When alpha-MoB2 (#191) (ε_[1-100] = +1%, uniaxial) is calculated with r2SCAN, the average lateral strain is -0.293 %.

When PuIr2Si2 (#129) (ε_[110] = +2.25%, uniaxial) is calculated with PBEsol (remark: not the ground state), the average lateral strain is -0.731 %.

When Pd5CuCd4 (P4/mmm) (+1.5% uniaxial strain along [110]) is calculated with r2SCAN, the average lateral strain is -0.502 %.

We ran r2SCAN+rVV10 on Nb2MoSe4Te2 (#156) (ε_[1-100] = -1.5%, uniaxial) and found that its average lateral strain is 0.332 %.